Calculated properties

When Ba3Co4Si16 (I4/mmm) is calculated with r2SCAN meta-GGA, the density of states at the Fermi level is 0.57 per eV per atom.
We ran r2SCAN+rVV10 on Tl3PuSb2Te6 (C2/m) and found that its ΔHf is -0.5 eV atom⁻¹.
When PrMnGe (P4/nmm) is calculated with r2SCAN meta-GGA, the solar absorptivity of the opaque material is 50 %, the T_vis of a 10 nm film is 25 %, the width of the photon-energy range with hyperbolic dispersion is 0.00 eV and the average interband dielectric loss factor ε″ over the 800–2500 nm band is 22.
We ran r2SCAN meta-GGA on LaAgIn2 (I4/mmm) and found that its Ag–In nearest-neighbor distance is 3.03 Å, its La–Ag nearest-neighbor distance is 3.16 Å and its La–In nearest-neighbor distance is 3.34 Å.
When Pu2IBr3 (C2/m) is calculated with r2SCAN+rVV10, the Pu–Br nearest-neighbor distance is 2.94 Å and the Pu–I nearest-neighbor distance is 3.12 Å.
We ran r2SCAN+rVV10 on Tl4Pm3BiS8 (R-3m) and found that its formation energy relative to the convex hull is 0.0 meV atom⁻¹, its calculated density is 6.57 g/cm³ and its E_form (SOC) is -1.345 eV atom⁻¹.
When Sr2RuGa (R3m) is calculated with r2SCAN+rVV10, the compression modulus is 30 GPa.
We ran r2SCAN+rVV10 on Fe2VSe3 (P21/m) and found that its volume is 20 Å3/atom.
When V3W2Mo3 (Immm) is calculated with r2SCAN meta-GGA, the lightness in the CIE L*a*b* color space is 81, the CIELAB a* is 0.00, the b* coordinate in CIELAB colour space is 2 and the colour coordinate C* (CIELAB) is 2.
When Nb2TeS3 (Pm) is calculated with r2SCAN+rVV10, the stiffness matrix element C11 is 156 GPa, the stiffness matrix element C12 is 46.0 GPa, the stiffness matrix element C13 is 8.5 GPa, the stiffness matrix element C22 is 152 GPa, the stiffness matrix element C23 is 8.4 GPa and the stiffness matrix element C33 is 40.5 GPa.
We ran r2SCAN meta-GGA on Sr3AgSn3 (C2/m) and found that its partial DOS of Sr 4d states at EF per eV and Sr atom is 0.22, its partial DOS of Ag 4d states at EF per eV and Ag atom is 0.053, its partial DOS of Sn 5s states at EF per eV and Sn atom is 0.010 and its partial DOS of Sn 5p states at EF per eV and Sn atom is 0.33.
We ran r2SCAN meta-GGA on SrNi5Sb2 (Immm) and found that its 400–700 nm absorption cross section per volume of a sphere in water in the small-particle limit is 27 μm²/μm³ and its 700–1350 nm absorption cross section per volume of a sphere in water in the small-particle limit is 6.1 μm²/μm³.